Computed values

[RPBE] lone Mo adatom on the Si-alloyed Al(111) surface, with Si in 25% of top-layer sites (remark: not checked against measurements; the adatom is metastable, as it's lower once it enters or rearranges the surface; the added element's arrangement is assumed): hopping diffusion barrier in the easiest direction = 1.485 eV, barrier for exchange with a surface atom = 0.099 eV